DFT results

crystal & symmetry & case & theory & conduction band minimum below the vacuum level [eV] \\
\hline
MgLu2TiO6 & #14 & (010) facet, 5.5 Å film & HSE06 & 2.1 \\